Crystal	Space group	Method	Result	experiment
YAl3N4	Cm	HSE06	calculated energy gap 3.71 eV	-
CrTa8Nb7S8	P4mm	r2SCAN+rVV10	average volume per atom 17.0 A^3/atom	-
NiZrN₂ (nickel zirconium nitride)	R3̄m	r2SCAN	maximum local magnetic moment 1.28 μB; magnetization 0.00 T; energy of the lowest non-ferromagnetic order relative to the ferromagnetic state -22.3 meV per magnetic atom	-
SbAsS₃	P1̄	HSE06	calculated energy gap 2.31 eV	SbAsS3 (amorphous): optical gap 1.93 eV (film, 298 K, indirect allowed Tauc fit, as-prepared, optical transmission)